Q: What does r²SCAN give for Mg$_2$Pd$_2$Pt$_4$B [No. 139]?
A: The Im ε$_{inter}$ at ħω = 0.5 eV is 45, the Im ε$_{inter}$ at ħω = 0.75 eV is 42, the Im ε$_{inter}$ at ħω = 1 eV is 30, the Im ε$_{inter}$ at ħω = 1.25 eV is 29, the Im ε$_{inter}$ at ħω = 1.5 eV is 40 and the Im ε$_{inter}$ at ħω = 2 eV is 28.

Q: What does r²SCAN give for Sr$_3$Ni$_2$Ge$_4$ [No. 12]?
A: The Im ε$_{inter}$ at ħω = 3 eV is 11 and the Im ε$_{inter}$ at ħω = 5 eV is 6.2.